Calculated properties

PET-OMat-S (machine-learned potential) gives a V_W⁰ center in A15 W3Si (32-atom supercell, Si-rich conditions) a defect formation energy of 1.88 eV.
hybrid DFT (HSE06) predicts that the (110) surface of GaAlSb2 (I-42d) (4.3 Å film) has a mean distance to the nearest neighbour of 2.610 Å, a distance between the film's outermost nuclei of 2.752 Å and a shortest distance between two atoms of 2.605 Å.
DFT (PBEsol) gives Ca substituting for Y in MgYScAl (F-43m) (1 in 8) a density of states within about 0.4 eV of the Fermi level of 0.659 states/eV per atom.
DFT (r2SCAN) predicts that a N_O center (site 4 of 4) in InGdO3 (P6_3cm, no. 185) (on 1 of 18 sublattice sites) has a substitution energy of 5.39 eV.
hybrid DFT (HSE06) predicts that a Cd_W center in MnP-type WP (on 1 of 16 sublattice sites) has a density of states within about 0.4 eV of the Fermi level of 0.323 states/eV per atom.
revTPSS gives a Hf_V center in VTa2Si2 (P4/mbm, no. 127) (on 1 of 6 sublattice sites) a density of states within about 0.4 eV of the Fermi level of 0.610 states/eV per atom.
GW (G0W0@r2SCAN) predicts that RbI3 (Pnma, no. 62) has a calculated widest gap near the Fermi level of 3.755 eV and a calculated gap between filled and empty levels of 3.755 eV.
DFT (PBEsol) predicts that the (10-10) surface of Mn6Ge2P (P-62m, no. 189) (5.5 Å slab) has a surface energy of 2.21 J/m².
hybrid DFT (HSE06) gives Al3GaInAs3Sb2 (C222, no. 21) a calculated band gap of 1.45 eV.
DFT (r2SCAN) gives the (11-20) surface of FeLa (R-3m, no. 166) (7.9 Å slab) (remark: doubtful) a surface energy of 1.00 J/m².
DFT (r2SCAN) gives the (110) surface of AuZr2B2 (Cmmm, no. 65) (6.1 Å slab) a work function of 3.16 eV.
DFT (PBEsol) gives Cu2NiCoMoNb3 (Pmm2, no. 25) a net moment of 0.03 μB per atom.
DFT (PBEsol) predicts that Zn substituting for Ga in Na3GaF6 (R-3) (1 in 4) has a substitution energy of 4.33 eV.
DFT (r2SCAN) predicts that Ga2AlPAs2 (C2/m, no. 12) has a density of states within about 0.4 eV of the Fermi level of 0.430 states/eV per atom, a shear modulus (Hill average) of 29.72 GPa, a Young's modulus (Hill average) of 80.03 GPa, an energy of mixing from Al3PAs2 and Ga3PAs2 in the Immm structure of 12.24 meV/atom, a Poisson's ratio (Hill average) of 0.346 and a longitudinal speed of sound in a polycrystal of 4.874 km/s.
DFT (LDA) predicts that the (110) surface of Zr4TiZn5 (P4/mmm) (6.9 Å film) (remark: doubtful: it includes the strain energy of another functional's geometry) has a surface energy of 1.98 J/m².
HSE06+D3(BJ) gives an As_S center (site 4 of 5) in Sn2Zr2S5Se3 (P3m1, no. 156) (on 1 of 20 sublattice sites) (remark: doubtful: a hybrid seldom loses a moment, so this one has probably kept a false state from its start) a calculated widest gap near the Fermi level of 1.066 eV, a calculated gap between filled and empty levels of 0.000 eV, a net spin moment of the cell of 0.000 μB and a largest spin moment on one atom of 0.000 μB.
SevenNet-l3i5 (machine-learned potential) predicts that a neutral As-on-Ga antisite (site 2 of 7) in Ga7As5Sb2 (Cm) (42-atom cell, from the pure elements) has a defect formation energy of 1.13 eV.
DFT (r2SCAN) predicts that an Al_Cu center (site 2 of 2) in Cu3BaO4 (Cmmm, no. 65) (on 1 of 12 sublattice sites) has a density of states within about 0.4 eV of the Fermi level of 0.157 states/eV per atom, a spin polarisation near the Fermi level of 5.25 % and a largest spin moment on one atom of 0.520 μB.
DFT (PBEsol) gives FrLiWO4 (I-4) a calculated widest gap near the Fermi level of 4.527 eV and a calculated gap between filled and empty levels of 4.527 eV.
hybrid DFT (HSE06) predicts that a Ga_B center in Ni3PdCaB (P6/mmm, no. 191) (on 1 of 6 sublattice sites) has a density of states within about 0.4 eV of the Fermi level of 0.287 states/eV per atom.
PET-OMat-S (machine-learned potential) gives the (001) surface of AlTa2O6 (P4_2/mnm, no. 136) (17.9 Å slab) a surface energy of 1.46 J/m².
hybrid DFT (HSE06) gives a Nb_Ta center in Ta2Ti3C4 (C2/m, no. 12) (on 1 of 6 sublattice sites) (remark: doubtful: it includes the strain energy of another functional's geometry) a substitution energy of 0.10 eV.
DFT (LDA) predicts that the (101) surface of Ca4AlSn3 (I4/mcm) (5.3 Å film) has a density of states within about 0.2 eV of the Fermi level of 0.653 states/eV per atom.
r2SCAN+SOC predicts that an As_Sn center (8-fold site) in Sn3AgRh4La2 (C222, no. 21) (on 1 of 9 sublattice sites) has a density of states within about 0.4 eV of the Fermi level of 0.583 states/eV per atom.